DFT results

compound, space group, case, theory, remark, theoretical band gap [eV]
BaSrLaFeO6, "F-43m, #216", -, HLE16, not the ground state, 0.46
LaAlGe2, "Cmcm, #63", "(001) facet, 9.4-Å-thick slab", r2SCAN, -, 0.00
VFe2Zn3, "P4/mmm, #123", -, LDA, -, 0.00
beta-Co2As2O7, C2/m, "(110) surface, 9.9 Å film", PBEsol+DMFT, -, 3.15
Pt2Pd2Ni5, "C2/m, #12", "(100) facet, 10.4-Å-thick slab", LDA, -, 0.00
Y5ZrSb6, "C2/m, #12", "(010) facet, 12.8-Å-thick slab", PBEsol, -, 0.00
FrNa2AsS4, "I-42m, #121", -, HSE06, -, 3.31
TaWMo2P4, "P3m1, #156", -, HSE06, -, 0.00